θ-TaN(0001), with a full layer of NH in the places of the next N versus methylated amorphous SiO2 (a model of SiOCH), with 2.8 Si-CH3 and 1.4 OH per nm², initial uptake of bis(ethylcyclopentadienyl)ruthenium with no inhibitor, p_precursor = 10 Pa
functional: transition-state theory on optB88-vdW//r²SCAN+rVV10 (no better than guessing on published processes)
remark: r2SCAN+rVV10 missed its lab check on sticking probabilities; first steps on ideal surfaces, not a film's selectivity; one patch of a glass that a learned potential made; the limits are for a further step that takes 1 s or no time; the slab may have a lower form; this approach missed its lab check on selectivity; uptake on SiOCH may be too high
lower limit of log10 of the uptake rate on NH-covered TaN over that on SiOCH (150 °C): -13.9
upper limit of log10 of the uptake rate on NH-covered TaN over that on SiOCH (150 °C): -10.2